Computed values

## C9H13N5O6 (#2)
r2SCAN+rVV10 results
effective mass of electrons: 5.90 mₑ

## LaPuZn2As2O2 (P4mm)
r2SCAN meta-GGA results
conduction-band effective mass parallel to the ab plane: 3.4 mₑ
electron m* (∥ c): 7.1 mₑ

## BiScO3 (#62)
HSE06 hybrid DFT results
theoretical bandgap energy: 4.0 eV

## C3H5AgOS2 (P21/c)
r2SCAN+rVV10 results
occupation n_2p per O atom: 4.0
occupied O 2p band centre relative to the VBM: -5.81 eV
occupation n_3p per S atom: 4.3
occupied S 3p band centre relative to the VBM: -2.84 eV

## Ca3Rh9Sn3Si2 (P-62m)
r2SCAN meta-GGA results
CIELAB lightness: 77
a*: 0.00
CIE 1976 b* coordinate: 2
CIELAB chroma C*: 2

## BaPt3Ga4 (#123)
r2SCAN meta-GGA results
distance between the nearest platinum and gallium atoms: 2.54 Å
distance between the nearest barium and platinum atoms: 3.42 Å

## ordered Ni3Sn0.25Ge0.75 (#123)
r2SCAN meta-GGA results
occupation n_3d per Ni atom: 8.9
occupied Ni 3d band center relative to the Fermi level: -1.95 eV
occupation n_5s per Sn atom: 1.5
occupied Sn 5s band center relative to the Fermi level: -8.68 eV
occupation n_5p per Sn atom: 2.9
occupied Sn 5p band center relative to the Fermi level: -4.75 eV

## C8H8O5 (#2)
r2SCAN+rVV10 results
enthalpy of formation: -0.5 eV per atom

## ZrCu2Ga2 (#139)
r2SCAN meta-GGA results
free-carrier plasma frequency: 5.63 eV
root-mean-square Fermi velocity: 7.18 ×10⁵ m/s
figure of merit ρ0λ: 11.5 ×10⁻¹⁶ Ω m²
lowest Drude plasma frequency: 5.27 eV
maximum plasma energy ħω_p: 6.29 eV
ρ0λ along the best axis: 8.72 ×10⁻¹⁶ Ω m²

## Ba20Ru11IrO48 (#6)
r2SCAN meta-GGA results
total spin mag. moment incl. SO coupling: 1.09 μB per formula unit

## Na3Er(PO4)2 (#12)
r2SCAN meta-GGA results
electron effective mass along a direction 12° from [101]: 0.48 mₑ
effective mass of electrons in the [10−1] direction: 0.50 mₑ
electron effective mass along the b axis: 0.52 mₑ

## K3BiCl6 (#14)
HSE06 hybrid DFT results
theoretical Eg^dir: 5.20 eV
theoretical band-gap energy (incl. SOC): 3.95 eV
theoretical min. direct gap (incl. SOC): 4.00 eV